{"formula": "chd adsorbed on Ru(0001) precovered with 1.3 hfac per nm²", "case": "1.59 nm² cell, chd: 1,3-cyclohexadiene, hfac: hexafluoroacetylacetonate", "xc": "RPBE//rev-vdW-DF2", "remark": "the same calculation in rev-vdW-DF2 missed its lab check on clean surfaces; the clean surface's cell may differ in width", "change in adsorption energy from the clean surface (positive if weaker) [eV]": -0.08}
{"formula": "β-Ga₂O₃", "case": "nitrogen–vacancy defect pair (NO–VO), on the O site with 4 Ga neighbours at a mean 2.01 Å and the O site with 3 Ga neighbours at a mean 1.87 Å, net spin 1 μB at charge +2 and 0 μB at charge +1, in a metastable form at charge +1", "xc": "HSE06 + one-dimensional multiphonon theory", "remark": "the host also self-traps holes; the repulsion is overstated; such values missed their lab check badly, and real capture can be far faster", "direct multiphonon capture cross-section at 300 K (hole capture at charge +1) [cm²]": 1.2e-23, "direct multiphonon capture cross-section at 450 K (hole capture at charge +1) [cm²]": 2.2e-22, "direct multiphonon capture coefficient at 300 K (hole capture at charge +1) [cm³/s]": 7.2e-17, "activation energy of the capture cross-section near 300 K (hole capture at charge +1) [eV]": 0.19}
{"formula": "In-Zn-O in the amorphous phase (In:Zn at. ratio 5:1)", "case": "O atom (bonded to 2 In and 2 Zn; 3.72 Å from the defect) at an O vacancy holding one H (charge -1; as H on metal; the missing O was bonded to 3 In; nearest metals In at 1.9 Å, In at 2.0 Å, In at 3.4 Å, In at 3.5 Å and Zn at 3.5 Å)", "xc": "HSE06 on r2SCAN geometries", "remark": "such values missed their lab check; a learned potential made the glass; it may ionize in a larger cell; metals trap two of the electrons, and in HSE06 such forms are almost never as stable as charge +1", "quadrupole coupling C_Q of ¹⁷O [MHz]": 3.82}
{"formula": "uncovered Cu(111) surface", "case": "reaction Cl* + SiH3* → SiH3Cl (ligand's removal by a reducing agent's fragment; following SiH3Cl → SiH3* + Cl*; the grafted Si is bonded to three Cu of the surface), 0.88 nm² cell", "xc": "r2SCAN+rVV10", "lower bound on the transition state's imaginary frequency [cm-1]": 210}
{"formula": "the reaction Ta(CH3O)5(NH3)* → Ta(CH3O)5* + NH3* on N-terminated ε-TaN(10-11)", "xc": "harmonic transition-state theory on rev-vdW-DF2", "remark": "this method missed its lab check on barriers", "log10 of the forward rate constant in s⁻¹ (200 °C)": 12.2, "log10 of the forward rate constant in s⁻¹ (300 °C)": 12.6, "log10 of the forward rate constant in s⁻¹ (400 °C)": 12.8, "log10 of the backward rate constant in s⁻¹ (300 °C, per site at unit coverages)": -0.2}
{"formula": "monoclinic HfO₂", "sg": "P2₁/c, monoclinic", "case": "lanthanum–fluorine defect pair (La_Hf–Fᵢ), charge -2, atom: Hf with 7 O at 2.00 to 2.32 Å and 1 F at 2.24 Å, 2.2 Å from the defect", "xc": "HSE06 ΔSCF on r2SCAN geometries", "remark": "such values missed their lab check, which had only other elements; the frozen core may make Hf's shifts 10 to 20% too large", "core-level Hf 4f binding-energy shift (relative to the perfect crystal) [eV]": -0.40}
{"formula": "first intermediate in the aqueous cleavage of the Si-N bond of Si(NH2)F2-NHSiH3 (a cluster model of silicon nitride) by F⁻ with NH4⁺", "case": "3 further explicit waters, etchant at 1 mol/L, its parts already together, associative path; at this point: adduct", "xc": "B3LYP-D4/C-PCM", "Si-N distance (bond to the leaving group) [Å]": 1.724}
{"formula": "Re(0001) whose terrace holds 3.8 O atoms per nm²", "case": "etch step *ReO2 + *O → ReO3(g) (the Re is an adatom, and takes O from the terrace), 1.05 nm² cell", "xc": "rev-vdW-DF2//r2SCAN+rVV10", "remark": "not checked against measurements", "reaction energy (to the adsorbed products, before desorption) [eV]": 0.63, "reaction energy (to the adsorbed product in its lowest form found) [eV]": 0.46}
{"formula": "the reaction MoCl5* → MoCl4* + Cl* on Mo(321) precovered with 7.2 CO per nm²", "case": "1.11 nm² cell", "xc": "r2SCAN+rVV10//rev-vdW-DF2", "remark": "the same calculation in rev-vdW-DF2 missed its lab check on clean surfaces' barriers; the layer rearranges into a higher form than its reference, and a lower one may exist; the clean surface's value is doubtful", "energy of the transition state less that on the clean surface, both relative to the gas [eV]": 3.16}
{"formula": "TiSi", "sg": "Pnma, orthorhombic", "case": "oxygen–vacancy defect pair (Oᵢ–V_Ti)", "xc": "r2SCAN meta-GGA", "remark": "not checked against measurements", "formation energy relative to that of O's most stable site (extreme Ti-rich limit, where a native defect costs no energy) [eV]": 5.56, "formation energy relative to that of O's most stable site (extreme Si-rich limit, where a native defect costs no energy) [eV]": 0.00, "formation energy relative to that of O's most stable site (chemical potentials midway between their two extremes) [eV]": 2.05}
{"formula": "a 3-atom Al cluster on α-cristobalite SiO2(101) with 2.4 OSiMe3 and 2.4 OH per nm²", "case": "lowest form found, unreacted with the surface", "xc": "rev-vdW-DF2", "remark": "the same calculation in r2SCAN+rVV10 missed its lab check; may include a change of the surface itself; an atom lies within the surface; includes the cost of raising sunken adatoms to the surface; rests on an intact structure that is metastable against reacting with the surface", "binding energy per atom against isolated adatoms (positive if bound) [eV]": 0.68, "energy to detach one atom as an isolated adatom [eV]": 1.48}
{"formula": "NbAs", "sg": "I4₁md, tetragonal", "case": "self-supporting film (orientation (112), thickness 0.68 nm), 6 atomic layers, unlike faces with the top one Nb-terminated, with 3.2 N atoms/nm² adsorbed in an ordered layer on the top face, 300 K, current along [11-1]", "xc": "RPBE on rescaled r2SCAN geometries", "remark": "not checked against measurements; functionals differ widely on its moments; for the clean film: very sensitive to the Fermi level", "ratio to the clean film's ballistic conductance (along the same crystal direction)": 1.93}
{"formula": "cubic BN", "case": "iron at an interstitial site (Feᵢ), charge -1, 1 unpaired electron, no free-carrier scattering, 1e20 defects/cm³", "xc": "r2SCAN + T-matrix and Boltzmann transport", "remark": "this method missed its lab check on dopants that give free carriers; the defect's scattering is probably a little low; leaves out scattering by the defect's spin or reorientation", "mean phonon-defect scattering rate (3 THz) [ns⁻¹]": 3.1, "mean phonon-defect scattering rate (4 THz) [ns⁻¹]": 390, "mean phonon-defect scattering rate (6 THz) [ns⁻¹]": 40, "mean phonon-defect scattering rate (8 THz) [ns⁻¹]": 280, "mean phonon-defect scattering rate (12 THz) [ns⁻¹]": 260, "mean phonon-defect scattering rate (16 THz) [ns⁻¹]": 220}
{"formula": "scission by HF(aq) with HCl(aq) of the Si–N bond in the Si(NHSiH₃)(NH₂)₂-NHSiH₃ cluster model of SiN_x", "case": "3 further explicit waters, etchant at 1 mol/L, its parts already together, associative path", "xc": "PBE0-D3(BJ)/SMD//B3LYP-D4", "remark": "this method missed its lab check; the change with temperature is unreliable; probably overstates the barrier, as another protonated group would leave first; ωB97M-V's Si-N barriers are far below those from measured etch rates", "log10 of the Eyring rate per bond in s⁻¹ (80 °C, 1 mol/L of preassociated etchant)": 5.3}
{"formula": "luzonite Ga₀.₇₅Al₀.₂₅As", "case": "bromine dopant on an arsenic site, ordered phase of the alloy", "xc": "r2SCAN meta-GGA", "Bader charge of the Br atom (defect charge +2) [e]": -0.68, "Bader charge of the Br atom (defect charge 0) [e]": -0.72}
{"formula": "unsupported 6-cation-layer ZrO₂ (001) slab cleaved from the monoclinic P21/c phase", "case": "2×1 cell, bare, doped with 2 Y for Zr and 1 O vacancy per 54 Å² cell, dopants in the outermost cation layer", "xc": "r2SCAN on r2SCAN+rVV10 geometries", "remark": "not checked against measurements", "solution energy (taking up bixbyite Y2O3 and giving off monoclinic ZrO2) [eV per Y]": -0.002, "change on doping in the vacuum-level step (face near the dopants minus far face) [eV]": -1.19}
{"formula": "hydrogen-passivated Ge(100)-2×1 surface with one hydrogen atom on each dimer atom", "case": "etch step (*Ge)GeCl3 → *GeCl + GeCl2(g) (GeCl2 leaving; once the site has reacted with 2 HCl), 1.28 nm² cell", "xc": "HSE06-D3(BJ)//r2SCAN+rVV10 with a ωB97M-V cluster correction", "remark": "r2SCAN+rVV10 missed its lab check on barriers; may include the relief of strain in an etched pit", "reverse barrier (from the adsorbed products) [eV]": 0.36}
{"formula": "decomposition of surface-bound C₂H₆ to surface-bound C₂H₅ and hydrogen adatom on W(110)", "xc": "harmonic transition-state theory on optB88-vdW//rev-vdW-DF2", "remark": "the same calculation in rev-vdW-DF2 missed its lab check on barriers", "log10 of the forward rate constant in s⁻¹ (200 °C)": 5.5, "log10 of the forward rate constant in s⁻¹ (300 °C)": 6.5, "log10 of the forward rate constant in s⁻¹ (400 °C)": 7.3, "log10 of the backward rate constant in s⁻¹ (300 °C, per site at unit coverages)": 2.5, "log10 of the reaction probability per collision from the gas (300 °C)": -5.2}
{"formula": "RhAl", "sg": "Pm3̄m, cubic", "case": "tantalum diffusion by exchange with a vacancy, on Rh's site, paired with a vacancy of Rh", "xc": "RPBE on r2SCAN geometries", "remark": "not checked against measurements", "solute-vacancy binding energy (positive if they attract) [eV]": 0.13}
{"formula": "alpha-Al₂O₃", "case": "carbon–yttrium defect pair (CO–YAl), charge +1, spin 1/2, about C1 symmetry, nucleus: Al with 5 O at 1.84 to 1.99 Å and 1 C at 1.98 Å, 1.98 Å from the atom with the most spin", "xc": "r2SCAN on HSE06 geometries", "remark": "a lower, rearranged state exists; the isotropic part lacks core polarization", "isotropic ²⁷Al hyperfine coupling a [MHz]": -37.5, "axial ²⁷Al hyperfine coupling b (A∥ = a + 2b) [MHz]": 0.66}
{"formula": "reaction MoCp2* + H* → Mo(Cp)* + CpH* on Mo/N-terminated β-Mo2N(001)", "xc": "harmonic transition-state theory on rev-vdW-DF2", "remark": "this method missed its lab check on barriers; an adsorbate's ring lies on the surface, and has nearly left its metal; a lower path, on which other bonds change too, may exist; only an estimate, as no saddle converged", "log10 of the forward rate constant in s⁻¹ (200 °C, per site at unit coverages)": -10.6, "log10 of the forward rate constant in s⁻¹ (300 °C, per site at unit coverages)": -6.2, "log10 of the forward rate constant in s⁻¹ (400 °C, per site at unit coverages)": -3.2}
{"formula": "Er-doped polar orthorhombic ZrO₂ (Pca2₁) with Er on 6.25% of cation sites and charge-compensating vacancies on 1.56% of O sites", "case": "clamped to the polar phase's (001) plane at 0% biaxial strain, in its own lowest orientation, one quasi-random Zr30Er2O63 cell", "xc": "r2SCAN+rVV10", "volume per cation site [Å³]": 34.22, "mean in-plane stress (positive if tensile) [GPa]": 0.0}
{"formula": "bare TiO₂ anatase (101) surface", "case": "C atom (in C4H12HfN2; bonded to 3 H and N; one of 4 alike) of the adsorbed product of the step Hf(NMe2)3* → Hf(NMe2)2* + NMe2* (earlier: Hf(NMe2)4 dissociates at its bond to NMe2), coverage 0.86 per nm²", "xc": "r2SCAN on r2SCAN+rVV10 geometries", "remark": "the product may have lower forms", "Bader charge of C (ground state) [e]": 0.34, "Bader charge of C (with the core hole, counting its charge) [e]": -0.79, "adsorbate's gain of Bader electrons with the core hole (which overstates the charge transfer)": 0.21, "range of the initial-state C 1s shifts over the like atoms (highest less lowest) [eV]": 0.13}
{"formula": "dissociation step H₂(a) → 2 H(a) over Rh(211) with an acac surface density of 2.2 nm⁻²", "case": "1.78 nm² cell, acac: acetylacetonate", "xc": "harmonic transition-state theory on optB88-vdW//rev-vdW-DF2", "remark": "the same calculation in rev-vdW-DF2 missed its lab check on clean surfaces' barriers; it may split as it lands", "log10 of the forward rate constant in s⁻¹ (200 °C)": 13.0, "log10 of the forward rate constant in s⁻¹ (300 °C)": 13.0, "log10 of the forward rate constant in s⁻¹ (400 °C)": 13.0}